| compound | case | method | remark | result |
|---|---|---|---|---|
| antiferrodistortive O3SrTi | Rh incorporated on the Ti sublattice (Rh_Ti), charge 0, spin 1/2, about C1 symmetry, nucleus: Ti with 6 O at 1.87 to 2.04 Å, 3.95 Å from the atom with the most spin | HSE06 | hardly checked against measurements for such a metal; some of the distortion may be the host's own | ⁴⁷Ti isotropic hyperfine coupling constant 0.76 MHz; A_dip(⁴⁷Ti) (A∥ = A_iso + 2A_dip) 0.02 MHz |
| ferroelectric orthorhombic HfO2 | Ti incorporated on the Hf sublattice (Ti_Hf), charge +1, spin 1/2, about C1 symmetry, nucleus: Ti with 7 O at 1.89 to 2.26 Å, part of the defect, 2.14 Å from the atom with the most spin | PBEsol on HSE06 geometries | transition-metal guests' couplings missed their lab check; a lower, rearranged state exists; much of the isotropic part may be the PAW potential's error; the electron may be partly the host's own; the orbital term is left out, and may be large | ⁴⁷Ti isotropic hyperfine coupling constant 2.81 MHz |
| rutile (O2Ti) | Pd incorporated on the Ti sublattice (Pd_Ti), charge +2, spin 1, about Cs symmetry, nucleus: Ti with 6 O at 1.82 to 2.18 Å, 2.18 Å from the atom with the most spin, mean of 2 alike | r2SCAN on HSE06 geometries | hardly checked against measurements for such a metal; a lower, rearranged state exists; in a test radical the isotropic part was over 25% off the all-electron value | ⁴⁷Ti isotropic hyperfine coupling constant 1.48 MHz; A_dip(⁴⁷Ti) (A∥ = A_iso + 2A_dip) -0.06 MHz |